crystal, symmetry, theory, calculated Eg (with SOC) [eV]
CaAg4Au8, I4/mmm, r2SCAN, 0.00
Sn6Nb6Sr, "P6/mmm, hexagonal", r2SCAN, 0.00
Au4Hf3Ge2, "P-62m, hexagonal", r2SCAN, 0.00
IrRuZrY, "F-43m, cubic", r2SCAN, 0.00
Ni2AcLaSb2, "P-3m1, trigonal", HSE06, 0.00
SnSbAs, "P3m1, trigonal", r2SCAN+rVV10, 0.00
CoPd2Pt, P4mm, r2SCAN, 0.00
Sc6As2TeS3, "C2/m, monoclinic", HSE06, 0.00
SnY4C2S, "P-6m2, hexagonal", HSE06, 0.00
BiRh8Y3, "R3m, rhombohedral", r2SCAN, 0.00
Ta3Sb2S6, P63/mcm, r2SCAN, 0.00
SnIn3Nb12, "Pmmm, orthorhombic", r2SCAN, 0.00